Simulation summary

Q: What does HSE06 on r²SCAN geometries give for an O atom (bonded to 2 Ga and 1 Zn; 3.87 Å from the defect) at an O vacancy (charge 0; the missing O was bonded to 2 In and 1 Zn; nearest metals Zn at 1.7 Å, In at 1.8 Å, In at 2.3 Å, Ga at 3.2 Å and Ga at 3.2 Å) in amorphous InGaZnO4 (cooled at 270 K/ps) (remark: such values missed their lab check; a learned potential made the glass)?
A: The ¹⁷O quadrupole coupling constant (C_Q) is 5.89 MHz.